DFT results

Compound  System  Theory  Remark  Transition-state energy relative to that on the clean surface, both referenced to the gas phase [eV]
reaction chd* → cyclo[CH2CHCHCHCHCH]* + H* on Mo(110) precovered with 2.3 (EtCp) per nm²  1.75 nm² cell, chd: 1,3-cyclohexadiene  r2SCAN+rVV10//rev-vdW-DF2  the same calculation in rev-vdW-DF2 missed its lab check on clean surfaces' barriers; the clean surface's cell may differ in width  1.53
H$_2$O$_2$* → OOH* + H* on Rh(111) with 1.3 hfac ligands per nm² preadsorbed  1.57 nm² cell, hfac: hexafluoroacetylacetonate  optB88-vdW//rev-vdW-DF2  the same calculation in rev-vdW-DF2 missed its lab check on clean surfaces' barriers; only an estimate, as no saddle converged; a reactant or product has no intact minimum; the clean surface's value is doubtful; the clean surface's cell may differ in width  0.08
H$_2$* → 2 H* on Al/Co-terminated CoAl(110) with 7.7 Cl atoms per nm² preadsorbed  A = 0.91 nm²  rev-vdW-DF2  this method missed its lab check on clean surfaces' barriers; the program warned about an electronic state; the clean surface's value is doubtful; it binds differently on the clean surface  1.12
reaction Ru(EtCp)(dmpd)* → Ru(EtCp)* + dmpd* on Ru(10-15) precovered with 5.9 CO per nm²  1.69 nm² cell, dmpd: 2,4-dimethylpentadienyl  optB88-vdW//rev-vdW-DF2  the same calculation in rev-vdW-DF2 missed its lab check on clean surfaces' barriers; the barrier may be too high, as the path starts above the reactants' lowest state; the clean surface was searched harder than the layer; only an estimate, as no saddle converged  0.68
SiHCl$_3$(ads) → SiHCl$_2$(ads) + Cl(ads) on CoSi$_2$(111) (Si termination, Si precoverage 16.1 nm⁻²)  A = 1.12 nm²  optB88-vdW//rev-vdW-DF2  the same calculation in rev-vdW-DF2 missed its lab check on clean surfaces' barriers; it binds differently on the clean surface  -0.44
dissociation of AlI$_3$* into AlI$_2$* and I* on the Al-terminated θ-CuAl$_2$(001) surface precovered with 8.2 Cl atoms/nm²  A = 1.46 nm²  rev-vdW-DF2  this method missed its lab check on clean surfaces' barriers; the surface itself rearranges; the layer rearranges into a higher form than its reference, and a lower one may exist; it binds differently on the clean surface; the clean surface's value is doubtful  1.97
cleavage of SiH$_3$N(CH$_3$)$_2$* into SiH$_2$N(CH$_3$)$_2$* + H* on a TaSi$_2$(10$\bar{1}$2) slab terminated by Si and pre-covered by 7.9 CH$_3$ per nm²  A = 1.53 nm²  optB88-vdW//rev-vdW-DF2  the same calculation in rev-vdW-DF2 missed its lab check on clean surfaces' barriers; the layer has a lower arrangement that the search missed; the surface itself rearranges; it binds differently on the clean surface  1.81
reaction TiCpCl3* → TiCl3* + (Cp)* on Al-terminated γ-TiAl(110) precovered with 5.8 C2H5 per nm²  A = 1.37 nm²  r2SCAN+rVV10//rev-vdW-DF2  the same calculation in rev-vdW-DF2 missed its lab check on clean surfaces' barriers; the surface itself rearranges; the energy of spin polarization is rev-vdW-DF2's; the layer rearranges into a higher form than its reference, and a lower one may exist; may include a further rebuilding of the surface; only an estimate, as no saddle converged; the slab's lower magnetic state isn't used; it binds differently on the clean surface; the clean surface's value is doubtful  3.25
SiH$_4$(ads) → SiH$_3$(ads) + H(ads) on NbSi$_2$(10$\bar{1}$2) (Si termination, Si precoverage 13.7 nm⁻²)  A = 1.53 nm²  r2SCAN+rVV10//rev-vdW-DF2  the same calculation in rev-vdW-DF2 missed its lab check on clean surfaces' barriers; the layer has a lower arrangement that the search missed; it binds differently on the clean surface  1.16
elementary reaction MoBr$_4$* → MoBr$_3$* + Br* on Si-terminated MoSi$_2$(112) (tetragonal phase) at a preadsorbed Si coverage of 16.9 nm⁻²  A = 1.24 nm²  rev-vdW-DF2  this method missed its lab check on clean surfaces' barriers; the layer has a lower arrangement that the search missed; the saddle has no imaginary mode on a rigid slab; the surface itself rearranges; counts from the reactant's rearranged layer; the clean surface's value is doubtful  0.02
the reaction SiH3N(CH3)2* → SiH2N(CH3)2* + H* on Co/Si-terminated CoSi(100) precovered with 3.2 Me-amd per nm²  1.56 nm² cell, Me-amd: N,N'-dimethylacetamidinate  rev-vdW-DF2  this method missed its lab check on clean surfaces' barriers; the layer has a lower arrangement that the search missed; the clean surface's cell may differ in width  1.66
reaction Ni(dmap)2* → Ni(CH3N(CH3)CH2C(CH3)O)(dmap)* + H* on Ni/Si-terminated NiSi(111) precovered with 2.6 Si per nm²  1.54 nm² cell, dmap: 1-dimethylamino-2-propoxide  RPBE//rev-vdW-DF2  the barrier may be too high, as the path starts above the reactants' lowest state; the clean surface was searched harder than the layer; it binds differently on the clean surface  1.36